Simulation summary

crystal	case	method	average Be adatom–substrate bond length [Å]	average distance from the top-layer Be atom to its bonded host neighbors [Å]
bare InAs(110)	reaction Be (adatom) + In (top layer) → Be (top layer) + In (adatom) (incorporation of an adatom), 1.57 nm² supercell	r2SCAN+rVV10	2.46	2.22